Calculated properties

Crystal & Case & Method & Remark & Result \\
\hline
wurtzite-type Al0.67Sc0.33N doped with magnesium on 2.08% of the cation sites and oxygen on 2.08% of the anion sites & stress-free, Al31Sc16MgN47O SQS supercell, one configuration, monodomain & LDA & not checked against measurements & elastic constant C11 306 GPa; elastic constant C12 159 GPa; elastic constant C13 142 GPa; elastic constant C33 175 GPa; elastic constant C44 102 GPa \\
Be and Zr co-doped wurtzite GaN (16.7% and 16.7% of cation sites, respectively) & stress-free, Ga32Be8Zr8N48 SQS supercell, one configuration, monodomain & r2SCAN+rVV10 & not checked against measurements & elastic constant C11 299 GPa; elastic constant C12 137 GPa; elastic constant C13 121 GPa; elastic constant C33 283 GPa; elastic constant C44 85 GPa \\
oxygen-doped wurtzite AlN (6.25% of the anion sites) with 2.08% compensating cation vacancies & (0001) film at +1% biaxial strain, Al47N45O3 cell, single domain & LDA & not checked against measurements & elastic constant C11 362 GPa; elastic constant C12 124 GPa; elastic constant C13 109 GPa; elastic constant C33 321 GPa; elastic constant C44 115 GPa \\
wurtzite-type ZnO with magnesium substituted on 25% of the cation sites & stress-free, Zn36Mg12O48 SQS supercell, one configuration, monodomain & PBEsol & not checked against measurements & elastic constant C11 198 GPa; elastic constant C12 117 GPa; elastic constant C13 104 GPa; elastic constant C33 197 GPa; elastic constant C44 39 GPa \\
wurtzite-type Al0.67Sc0.33N with lanthanum substituted on 8.33% of the cation sites & (0001) film, -2% epitaxial strain, one Al28Sc16La4N48 SQS supercell, single-domain state & LDA & not checked against measurements & elastic constant C11 259 GPa; elastic constant C12 149 GPa; elastic constant C13 126 GPa; elastic constant C33 233 GPa; elastic constant C44 66 GPa \\
wurtzite-type AlN with indium substituted on 8.33% of the cation sites & stress-free, Al44In4N48 SQS supercell, one configuration, monodomain & r2SCAN+rVV10 & not checked against measurements & elastic constant C11 386 GPa; elastic constant C12 138 GPa; elastic constant C13 107 GPa; elastic constant C33 372 GPa; elastic constant C44 113 GPa \\
wurtzite GaN with Lu on 8.33% of the cation sites & (0001) film at -2% biaxial strain, one quasi-random Ga44Lu4N48 cell, single domain & LDA & not checked against measurements & elastic constant C11 359 GPa; elastic constant C12 165 GPa; elastic constant C13 123 GPa; elastic constant C33 390 GPa; elastic constant C44 81 GPa \\
wurtzite AlN with Sr on 8.33% of the cation sites and Si on 8.33% of the cation sites & stress-free, one quasi-random Al40Sr4Si4N48 cell, single domain & LDA & not checked against measurements & elastic constant C11 328 GPa; elastic constant C12 130 GPa; elastic constant C13 113 GPa; elastic constant C33 329 GPa; elastic constant C44 94 GPa \\
wurtzite-type GaN with gadolinium substituted on 33.3% of the cation sites & stress-free, Ga32Gd16N48 SQS supercell, one configuration, monodomain & PBEsol & not checked against measurements & elastic constant C11 217 GPa; elastic constant C12 117 GPa; elastic constant C13 112 GPa; elastic constant C33 210 GPa; elastic constant C44 55 GPa \\
polar orthorhombic (Pca21) Hf0.5Zr0.5O2 & Hf16Zr16O64 SQS (one configuration), (001) film, in-plane strain +2% biaxial, single domain, long axis labelled 1, polarization axis labelled 3 with its sense taken from the fluorite parent & PBEsol & not checked against measurements & elastic constant C11 265 GPa; elastic constant C22 362 GPa; elastic constant C33 343 GPa; elastic constant C23 109 GPa; elastic constant C13 76 GPa; elastic constant C12 84 GPa \\
Be and Hf co-doped wurtzite AlN (16.7% and 16.7% of cation sites, respectively) & stress-free, Al32Be8Hf8N48 SQS supercell, one configuration, monodomain & r2SCAN+rVV10 & not checked against measurements & elastic constant C11 313 GPa; elastic constant C12 140 GPa; elastic constant C13 131 GPa; elastic constant C33 269 GPa; elastic constant C44 110 GPa \\
wurtzite Zn0.67Mg0.33O with Ca on 4.17% of the cation sites & stress-free, one quasi-random Zn30Mg16Ca2O48 cell, single domain & r2SCAN+rVV10 & not checked against measurements & elastic constant C11 201 GPa; elastic constant C12 122 GPa; elastic constant C13 109 GPa; elastic constant C33 177 GPa; elastic constant C44 42 GPa \\
wurtzite AlN with Lu on 16.7% of the cation sites & (0001) film at +3% biaxial strain, one quasi-random Al40Lu8N48 cell, single domain & r²SCAN & not checked against measurements & elastic constant C11 295 GPa; elastic constant C12 108 GPa; elastic constant C13 112 GPa; elastic constant C33 229 GPa; elastic constant C44 118 GPa \\
wurtzite AlN with Zn on 16.7% of the cation sites and Hf on 16.7% of the cation sites & (0001) film at 0% biaxial strain, one quasi-random Al32Zn8Hf8N48 cell, single domain & r²SCAN & not checked against measurements & elastic constant C11 320 GPa; elastic constant C12 140 GPa; elastic constant C13 121 GPa; elastic constant C33 265 GPa; elastic constant C44 96 GPa \\
Zn and Si co-doped wurtzite GaN (8.33% and 8.33% of cation sites, respectively) & stress-free, Ga40Zn4Si4N48 SQS supercell, one configuration, monodomain & r²SCAN & not checked against measurements & elastic constant C11 357 GPa; elastic constant C12 132 GPa; elastic constant C13 96 GPa; elastic constant C33 390 GPa; elastic constant C44 96 GPa \\
Ca and V co-doped wurtzite AlN (8.33% and 4.17% of cation sites, respectively) & stress-free, Al42Ca4V2N48 SQS supercell, one configuration, monodomain & r²SCAN & not checked against measurements & elastic constant C11 344 GPa; elastic constant C12 133 GPa; elastic constant C13 114 GPa; elastic constant C33 308 GPa; elastic constant C44 105 GPa \\
wurtzite-type GaN with boron substituted on 2.08% of the cation sites & stress-free, Ga47BN48 SQS supercell, one configuration, monodomain & r²SCAN & not checked against measurements & elastic constant C11 366 GPa; elastic constant C12 133 GPa; elastic constant C13 96 GPa; elastic constant C33 404 GPa; elastic constant C44 99 GPa \\
wurtzite Al0.75Sc0.25N with Hf on 6.25% of the cation sites and compensating vacancies on 2.08% of the cation sites & (0001) film at 0% biaxial strain, one quasi-random Al32Sc12Hf3N48 cell, single domain & r2SCAN+rVV10 & not checked against measurements & elastic constant C11 306 GPa; elastic constant C12 154 GPa; elastic constant C13 128 GPa; elastic constant C33 219 GPa; elastic constant C44 107 GPa \\
wurtzite-type AlN with boron substituted on 8.33% of the cation sites & (0001) film, -1% epitaxial strain, one Al44B4N48 SQS supercell, single-domain state & LDA & not checked against measurements & elastic constant C11 434 GPa; elastic constant C12 164 GPa; elastic constant C13 119 GPa; elastic constant C33 414 GPa; elastic constant C44 118 GPa \\
cation-substituted wurtzite AlN with 12.5 Mg and 12.5 Hf atoms per 100 cation sites and the dopants filling whole columns normal to the basal plane & Al36Mg6Hf6N48 supercell, zero stress, monodomain & r2SCAN+rVV10 & not checked against measurements & elastic constant C11 339 GPa; elastic constant C12 145 GPa; elastic constant C13 117 GPa; elastic constant C33 289 GPa; elastic constant C44 110 GPa \\
wurtzite GaN with Zn on 4.17% of the cation sites and Zr on 4.17% of the cation sites & stress-free, one quasi-random Ga44Zn2Zr2N48 cell, single domain & r2SCAN+rVV10 & not checked against measurements & elastic constant C11 344 GPa; elastic constant C12 138 GPa; elastic constant C13 105 GPa; elastic constant C33 370 GPa; elastic constant C44 90 GPa \\
wz-AlN with In on 8.33% of all cation sites, ordered into alternate cation layers along c & Al44In4N48 supercell, zero stress, monodomain & PBEsol & not checked against measurements & elastic constant C11 358 GPa; elastic constant C12 132 GPa; elastic constant C13 105 GPa; elastic constant C33 348 GPa; elastic constant C44 102 GPa \\
Ga and La co-doped wurtzite AlN (16.7% and 16.7% of cation sites, respectively) & stress-free, Al32Ga8La8N48 SQS supercell, one configuration, monodomain & HSE06 & not checked against measurements & elastic constant C11 280 GPa; elastic constant C12 124 GPa; elastic constant C13 101 GPa; elastic constant C33 307 GPa; elastic constant C44 79 GPa \\
B and La co-doped wurtzite AlN (4.17% and 4.17% of cation sites, respectively) & stress-free, Al44B2La2N48 SQS supercell, one configuration, monodomain & PBEsol & not checked against measurements & elastic constant C11 343 GPa; elastic constant C12 136 GPa; elastic constant C13 111 GPa; elastic constant C33 339 GPa; elastic constant C44 98 GPa \\
wurtzite AlN with Sc on 8.33% of the cation sites & (0001) film at +1% biaxial strain, one quasi-random Al44Sc4N48 cell, single domain & r²SCAN & not checked against measurements & elastic constant C11 361 GPa; elastic constant C12 129 GPa; elastic constant C13 113 GPa; elastic constant C33 303 GPa; elastic constant C44 121 GPa \\
wurtzite-type GaN with scandium substituted on 12.5% of the cation sites & stress-free, Ga42Sc6N48 SQS supercell, one configuration, monodomain & PBEsol & not checked against measurements & elastic constant C11 310 GPa; elastic constant C12 131 GPa; elastic constant C13 107 GPa; elastic constant C33 314 GPa; elastic constant C44 82 GPa \\
Pca2₁ ZrO2 with 18.8% Yb on cation sites, compensated by vacancies on 4.69% of O sites & zero stress, single Zr26Yb6O61 SQS, single domain, axis 1 ∥ long axis, axis 3 ∥ P (fluorite reference) & r²SCAN & not checked against measurements; the polar phase is strongly distorted & elastic constant C11 305 GPa; elastic constant C22 387 GPa; elastic constant C33 367 GPa; elastic constant C23 127 GPa; elastic constant C13 82 GPa; elastic constant C12 123 GPa \\
wurtzite GaN with Mg on 25% of the cation sites and Si on 25% of the cation sites & stress-free, one quasi-random Ga24Mg12Si12N48 cell, single domain & r2SCAN+rVV10 & not checked against measurements & elastic constant C11 335 GPa; elastic constant C12 128 GPa; elastic constant C13 100 GPa; elastic constant C33 348 GPa; elastic constant C44 96 GPa \\
wurtzite AlN with Zn on 8.33% of the cation sites and Si on 8.33% of the cation sites & (0001) film at -3% biaxial strain, one quasi-random Al40Zn4Si4N48 cell, single domain & LDA & not checked against measurements & elastic constant C11 440 GPa; elastic constant C12 187 GPa; elastic constant C13 121 GPa; elastic constant C33 457 GPa; elastic constant C44 97 GPa \\
Zn and Sn co-doped wurtzite GaN (16.7% and 16.7% of cation sites, respectively) & stress-free, Ga32Zn8Sn8N48 SQS supercell, one configuration, monodomain & PBEsol & not checked against measurements; the gap is narrow, which makes responses unsure & elastic constant C11 298 GPa; elastic constant C12 121 GPa; elastic constant C13 92 GPa; elastic constant C33 325 GPa; elastic constant C44 76 GPa \\
polar orthorhombic (Pca21) Hf0.5Zr0.5O2 with N on 9.38% of the anion sites and compensating vacancies on 4.69% of the O sites & stress-free, one quasi-random Hf16Zr16O55N6 cell, single domain, axis 1 the long one and 3 along the polarization as counted from fluorite & LDA & not checked against measurements; the polar phase is strongly distorted; a more distorted form of the stress-free polar phase is lower & elastic constant C11 373 GPa; elastic constant C22 424 GPa; elastic constant C33 398 GPa; elastic constant C23 150 GPa; elastic constant C13 131 GPa; elastic constant C12 163 GPa \\
Sc-substituted wurtzite GaN (16.7% of all cation sites) with neighboring c-plane cation layers filled one by one & Ga40Sc8N48 supercell, zero stress, monodomain & HSE06 & not checked against measurements & elastic constant C11 327 GPa; elastic constant C12 127 GPa; elastic constant C13 108 GPa; elastic constant C33 338 GPa; elastic constant C44 78 GPa \\